DFT results

When the reaction Co(THF)2* + 2 Cl* → CoCl2(THF)2(g) at the added Co atom (originally bonded to 4 Cl) on CoCl2(10-14) with one added CoCl2 unit (1.49 nm² cell) is calculated with r²SCAN+rVV10 (remark: not checked against measurements), the desorption energy of the etch product is 1.58 eV.
When the reaction Be (adatom) + In (top layer) → Be (top layer) + In (adatom) (an adatom's exchange into the top layer) on bare InN(11-20) (1.40 nm² surface cell) is calculated with rev-vdW-DF2//r²SCAN+rVV10 (remark: not checked against measurements), the activation barrier (largest rise from a minimum to a saddle) is 0.43 eV.
We ran optB88-vdW on rev-vdW-DF2 geometries on an ordered monolayer of the alkene C8H8 (C-H* + R-CH=CH2 → C-CH2CH2R*, R = phenyl) on diamond(111) with each outermost C atom bearing one H (molecular coverage 3.65 nm⁻², 1 per periodic cell) (remark: this kind of calculation missed its lab check; such changes were mostly too negative) and found that its change in work function on coating (the step in the vacuum level, with no band bending) is -0.03 eV.
We ran DFT-r2SCAN on an O atom (bonded to 1 In and 2 Ga; 3.01 Å from the defect) at an O vacancy (charge 0; the missing O was bonded to 1 In and 2 Ga; nearest metals Ga at 1.5 Å, Ga at 1.7 Å, In at 2.3 Å, In at 3.5 Å and In at 3.6 Å) in indium gallium oxide (amorphous, 1 In per 1 Ga) (remark: not checked against measurements; a learned potential made the glass; with the core hole its sign may differ) and found that its initial-state O 1s binding-energy shift (relative to its element's mean in the defect-free film) is 0.06 eV and its initial-state O 1s binding-energy shift (relative to the same atom without the defect) is -0.23 eV.